{"compound": "HfSi3C4", "space_group": "P3m1", "method": "GFN1-xTB (tight binding)", "volume [Å³ per atom]": 13}